Computed values

monoclinic ZrO₂ in P2₁/c, No. 14, point defect Mn_Zr, net spin moment: 1 μB for charge +2, 2 μB for charge +1 / DFT-r2SCAN (remark: the spin is unsure; may be a broken-symmetry spin state; one charge would lose its carrier to a band; the host also self-traps holes; from an extrapolated curve; such barriers missed their lab check, and real ones can be far lower) / classical hole trapping barrier from configuration-coordinate potential energy curves, defect charge +1 before capture: 0.27 eV / Marcus hole-capture barrier, q = +1: 0.27 eV
m-HfO₂, Nb_Hf–Si_Hf, net spin moment: 1 μB for charge +2, 0 μB for charge +1 / DFT-r2SCAN (remark: the same atoms are lower as another defect; one charge would lose its carrier to a band; from an extrapolated curve; such barriers missed their lab check, and real ones can be far lower) / classical electron-capture energy barrier from the crossing of the configuration-coordinate curves, initial charge +2: 1.90 eV
rutile TiO₂, point defect Mn_Ti, net spin moment: 3 μB for charge 0, 4 μB for charge -1 / HISS (remark: depends on the cell's size; the host also self-traps holes; such barriers missed their lab check, and real ones can be far lower) / classical hole trapping barrier from configuration-coordinate potential energy curves, defect charge -1 before capture: 0.06 eV / Marcus hole-capture barrier, q = -1: 0.05 eV
beta-Ga₂O₃, F_O–v_Ga, Ga site: 4-fold O coordination, mean distance 1.84 Å, O site: 3-fold Ga coordination, mean distance 1.91 Å, net moment 2 μB (q = 0) and 1 μB (q = -1) / DFT-r2SCAN (remark: from an extrapolated curve; such barriers missed their lab check, and real ones can be far lower) / classical electron-capture energy barrier from the crossing of the configuration-coordinate curves, initial charge 0: 0.62 eV / nonradiative electron capture barrier in the Marcus approximation, charge state 0 before capture: 0.78 eV
rutile SnO2 in P42/mnm, Co on Sn's site, net spin 3 μB at charge 0 and 4 μB at charge -1, in a metastable form at charge 0 / HISS (remark: such barriers missed their lab check, and real ones can be far lower) / classical electron-capture energy barrier from the crossing of the configuration-coordinate curves, initial charge 0: 0.71 eV / nonradiative electron capture barrier in the Marcus approximation, charge state 0 before capture: 1.28 eV / Marcus hole-capture barrier, q = -1: 0.00 eV
4H-SiC in P6₃mc, No. 186, point defect Ruᵢ, net spin moment: 1 μB for charge -1, 0 μB for charge -2 / DFT-HSE06 (remark: the carrier changes its orbital on the way; such barriers missed their lab check, and real ones can be far lower) / classical electron-capture energy barrier from the crossing of the configuration-coordinate curves, initial charge -1: 0.01 eV / nonradiative electron capture barrier in the Marcus approximation, charge state -1 before capture: 0.01 eV / Marcus hole-capture barrier, q = -2: 1.67 eV
ZB AsGa, Tc-for-Ga substitution, total spin moment of 1 μB in the +1 charge state and 0 μB in the 0 charge state / DFT-r2SCAN (remark: such barriers missed their lab check, and real ones can be far lower) / classical electron-capture energy barrier from the crossing of the configuration-coordinate curves, initial charge +1: 2.39 eV / classical hole trapping barrier from configuration-coordinate potential energy curves, defect charge 0 before capture: 0.00 eV / Marcus hole-capture barrier, q = 0: 0.00 eV
diamond cubic Si, Au_Si–Ga_Si, net spin moment: 1 μB for charge +1, 2 μB for charge 0 / DFT-r2SCAN (remark: the spin is unsure; from an extrapolated curve; such barriers missed their lab check, and real ones can be far lower) / classical electron-capture energy barrier from the crossing of the configuration-coordinate curves, initial charge +1: 1.70 eV / classical hole trapping barrier from configuration-coordinate potential energy curves, defect charge 0 before capture: 0.10 eV
wurtzite GaN in P63mc, Al on Ga's site next to Zn on Ga's site, net spin 1 μB at charge 0 and 0 μB at charge -1 / DFT-HSE06 (remark: from an extrapolated curve; such barriers missed their lab check, and real ones can be far lower) / classical hole trapping barrier from configuration-coordinate potential energy curves, defect charge -1 before capture: 0.00 eV / Marcus hole-capture barrier, q = -1: 0.01 eV
alpha-Al₂O₃ in R-3c, No. 167, point defect Mo_Al, total magnetic moment 0 μB for q = -3 and 1 μB for q = -4, metastable configuration at q = -3 / DD-r2SCAN (remark: a lower electronic state was found; an unsure charge correction; such barriers missed their lab check, and real ones can be far lower) / classical electron-capture energy barrier from the crossing of the configuration-coordinate curves, initial charge -3: 0.56 eV / nonradiative electron capture barrier in the Marcus approximation, charge state -3 before capture: 0.56 eV
cubic In₂O₃, point defect Se_O, net spin moment: 0 μB for charge +6, 1 μB for charge +5 / DFT-r2SCAN (remark: it has rearranged away from the named sites; one charge is never the lowest (negative U); an unsure charge correction; one vibration describes it poorly; the host also self-traps holes; such barriers missed their lab check, and real ones can be far lower) / classical hole trapping barrier from configuration-coordinate potential energy curves, defect charge +5 before capture: 0.89 eV
sphalerite-type CdTe, point defect Hᵢ, net spin moment: 1 μB for charge 0, 0 μB for charge -1 / DFT-HSE06 (remark: one charge is never the lowest (negative U); one vibration describes it poorly; from an extrapolated curve; such barriers missed their lab check, and real ones can be far lower) / classical hole trapping barrier from configuration-coordinate potential energy curves, defect charge -1 before capture: 0.05 eV